Calculated properties

With optB88-vdW//rev-vdW-DF2, we obtain for the reaction MoI4(gas) + 4/3 SiH3CH3(gas) ⟶ Mo(solid) + 4/3 SiI3CH3(gas) + 2 H2(gas) (remark: this method missed its lab check, putting depositions too far uphill) a reaction energy (electronic) of -1.73 eV, a ΔG at 200 °C with each gas at 1 bar of -2.10 eV, a ΔG at 300 °C with each gas at 1 bar of -2.17 eV and a ΔG at 400 °C with each gas at 1 bar of -2.24 eV. Calculations on the reaction Ru(CH2CHCHCH2)(PhEt)(g) + 12 O2(g) → Ru(s) + 12 CO2(g) + 8 H2(g) (PhEt: ethylbenzene) with rev-vdW-DF2 (remark: this method missed its lab check, putting depositions too far uphill) yield a reaction energy (electronic) of -47.49 eV, a ΔG at 200 °C with each gas at 1 bar of -52.32 eV, a ΔG at 300 °C with each gas at 1 bar of -53.09 eV and a ΔG at 400 °C with each gas at 1 bar of -53.90 eV.